Simulation summary

compound & space group & system & method & result & observed \\
\hline
rock-salt zirconium monophosphide & - & - & r²SCAN & D_calc 5.48 g cm⁻³; cohesive energy 6.05 eV/atom; density of states at the Fermi level 0.454 per eV per atom & density 5.43 g/cm³ (α, X-ray) \\
Bi2SiSe5 & C2/m & - & r2SCAN+rVV10 & D_calc 6.28 g cm⁻³; decomposition energy (negative if stable) 147 meV/atom; cohesive energy 3.24 eV/atom & - \\
ω-Zr & P6/mmm & no spin & r²SCAN & D_calc 6.55 g cm⁻³; cohesive energy 5.69 eV/atom; density of states at the Fermi level 0.854 per eV per atom & Zr (P63/mmc): cohesive energy 611 kJ/mol (298 K); Zr (ω, P6/mmm): density 6.59 g/cm³ \\
GaTiSbO6 & Pbcn & - & r2SCAN+rVV10 & D_calc 5.93 g cm⁻³; decomposition energy (negative if stable) 20 meV/atom; cohesive energy 5.45 eV/atom & - \\
I-copper tungsten sulfide & I-42m & - & r2SCAN+D4 & D_calc 4.91 g cm⁻³; decomposition energy (negative if stable) 29 meV/atom & - \\
TiMn2 intermetallic & R-3m & - & r²SCAN & D_calc 6.32 g cm⁻³; decomposition energy (negative if stable) -17 meV/atom; cohesive energy 3.82 eV/atom; density of states at the Fermi level 0.64 per eV per atom & - \\
rhombohedral bismuth iron oxide & - & - & r²SCAN & D_calc 8.34 g cm⁻³; decomposition energy (negative if stable) 8 meV/atom; cohesive energy 4.57 eV/atom & density 8.4 g/cm³ \\
BiRuF7 (bismuth ruthenium fluoride) & P1 & - & r2SCAN+rVV10 & D_calc 6.18 g cm⁻³; decomposition energy (negative if stable) 36 meV/atom; cohesive energy 3.95 eV/atom & - \\
CaSn2Se4F2 & Aea2 & - & r²SCAN & D_calc 5.12 g cm⁻³; decomposition energy (negative if stable) 296 meV/atom; cohesive energy 3.68 eV/atom & - \\
CoHfSnO6 (cobalt hafnium tin oxide) & P21212 & - & r2SCAN+U+rVV10 & D_calc 7.61 g cm⁻³; decomposition energy (negative if stable) 113 meV/atom & - \\
SrBi2SiO6 & P21/c & - & r²SCAN & D_calc 6.87 g cm⁻³; cohesive energy 5.07 eV/atom & - \\
Co4Sn5 intermetallic & Fmmm & - & r²SCAN & D_calc 8.77 g cm⁻³; decomposition energy (negative if stable) 85 meV/atom; cohesive energy 3.83 eV/atom; density of states at the Fermi level 0.39 per eV per atom & - \\
PtSnO & P-1 & - & r2SCAN+rVV10 & D_calc 12.12 g cm⁻³; decomposition energy (negative if stable) 91 meV/atom; cohesive energy 5.27 eV/atom; density of states at the Fermi level 0.21 per eV per atom & - \\
Y2MoO5 (yttrium molybdenum oxide) & I4/m & - & r²SCAN & D_calc 5.57 g cm⁻³; decomposition energy (negative if stable) 140 meV/atom; cohesive energy 6.64 eV/atom & - \\
DyYb intermetallic & R-3m & - & r²SCAN & D_calc 8.63 g cm⁻³; density of states at the Fermi level 1.626 per eV per atom & - \\
cobalt monotelluride (CoTe) & P4/nmm & - & r2SCAN+rVV10 & D_calc 7.05 g cm⁻³; cohesive energy 3.74 eV/atom; density of states at the Fermi level 0.692 per eV per atom & CoTe (hexagonal, P63/mmc): density 8.8 g/cm³ (298 K) \\
Ti2O3(SO4) & Ibam & - & r2SCAN+rVV10 & D_calc 3.38 g cm⁻³; decomposition energy (negative if stable) 88 meV/atom; cohesive energy 5.80 eV/atom & - \\
AcPtBi intermetallic & F-43m & - & r²SCAN & D_calc 11.60 g cm⁻³; decomposition energy (negative if stable) -8 meV/atom; cohesive energy 4.90 eV/atom; density of states at the Fermi level 0.02 per eV per atom & - \\
AgPtAuO2 (silver platinum gold oxide) & P-3m1 & - & r²SCAN & D_calc 11.67 g cm⁻³; decomposition energy (negative if stable) 158 meV/atom; cohesive energy 3.78 eV/atom; density of states at the Fermi level 0.13 per eV per atom & - \\
GdCu2AlCr8S16 & P-4m2 & - & r²SCAN & D_calc 4.02 g cm⁻³; cohesive energy 4.34 eV/atom & - \\
Sn2VO6 & P42/mnm & - & r2SCAN+U+rVV10 & D_calc 6.31 g cm⁻³; decomposition energy (negative if stable) 18 meV/atom & - \\
alpha-germanium(II) selenide & Pnma & - & optB86b-vdW & D_calc 5.32 g cm⁻³; decomposition energy (negative if stable) 16 meV/atom & density 5.52 g/cm³ (orthorhombic) \\
AuAs2P & I-42d & - & r2SCAN+rVV10 & D_calc 7.04 g cm⁻³; decomposition energy (negative if stable) 212 meV/atom; cohesive energy 3.22 eV/atom; density of states at the Fermi level 0.05 per eV per atom & - \\
GaNbO3 (gallium niobium oxide) & Cm & - & r²SCAN & D_calc 5.29 g cm⁻³; decomposition energy (negative if stable) 30 meV/atom; cohesive energy 5.91 eV/atom & - \\
Y6ZrO12 (yttrium zirconium oxide) & R-3 & - & r²SCAN & D_calc 5.17 g cm⁻³; cohesive energy 6.98 eV/atom & - \\
Mg3NiSb (magnesium nickel antimonide) & P21/m & - & r2SCAN+rVV10 & D_calc 4.13 g cm⁻³; decomposition energy (negative if stable) 99 meV/atom; cohesive energy 2.83 eV/atom; density of states at the Fermi level 0.37 per eV per atom & - \\
Ba2SrAl2N4 (barium strontium aluminum nitride) & Pnn2 & - & r²SCAN & D_calc 5.10 g cm⁻³; decomposition energy (negative if stable) 15 meV/atom; cohesive energy 4.72 eV/atom & - \\
Ba2CrMn2P2O2 & I-4m2 & - & r²SCAN & D_calc 5.34 g cm⁻³; decomposition energy (negative if stable) 83 meV/atom; cohesive energy 4.56 eV/atom; density of states at the Fermi level 0.18 per eV per atom & - \\
RuCu3Si3 (ruthenium copper silicide) & P-3m1 & - & r²SCAN & D_calc 6.99 g cm⁻³; decomposition energy (negative if stable) 194 meV/atom; cohesive energy 4.66 eV/atom; density of states at the Fermi level 0.26 per eV per atom & - \\
Bi2InTe3 (bismuth indium telluride) & P-3m1 & - & r2SCAN+rVV10 & D_calc 7.58 g cm⁻³; decomposition energy (negative if stable) 41 meV/atom; cohesive energy 2.80 eV/atom; density of states at the Fermi level 0.09 per eV per atom & - \\
Sr2Sc2O5 (strontium scandium oxide) & Pnna & - & r²SCAN & D_calc 4.54 g cm⁻³; decomposition energy (negative if stable) 118 meV/atom; cohesive energy 6.25 eV/atom & - \\
ScGaTe2Se & P21/c & - & r2SCAN+rVV10 & D_calc 5.10 g cm⁻³; cohesive energy 4.05 eV/atom & - \\